First-principles data

## TlAg2CaF8 in P2/m
r²SCAN results
Tl 6s PDOS at EF (states/eV/Tl atom): 0.006
Tl 6p PDOS at EF (states/eV/Tl atom): 0.008
Ag 4d PDOS at EF (states/eV/Ag atom): 1.25
Ca 3d PDOS at EF (states/eV/Ca atom): 0.009
F 2p PDOS at EF (states/eV/F atom): 0.13